Calculated properties

Q: What does ωB97M-V//r2SCAN+rVV10 give for the reaction BuSH → SBu* + H* (by S-H scission, opening one of the surface's Si-O bonds; BuSH = butanethiol) on α-cristobalite SiO2(101) with a surface NH2 density of 4.9 nm⁻² (1.63 nm² cell) (remark: r2SCAN+rVV10 missed its lab check on barriers; the slab has a lower form; the surface is metastable, as it has a lower form)?
A: The activation barrier from the adsorbed state is 2.01 eV and the TS energy relative to separated reactants is 1.32 eV.

Task: estimate the RPBE//r2SCAN+rVV10 result for the etch step (*Si)2(*SiH)SiF + HF(g) + H2O(g) → (*Si)(*SiH)SiF2 + *SiH + H2O(g) (HF breaking the Si-Si back bond, with H2O as the proton's relay) on silicon (100)-(2×1) with a single hydrogen on each dimer atom (1.18 nm² cell) (remark: r2SCAN+rVV10 missed its lab check on barriers; a higher saddle may lie on the way; the saddle covers only a later part of the step).
Answer: activation energy from the adsorbed state 1.58 eV and TS energy relative to separated reactants 1.31 eV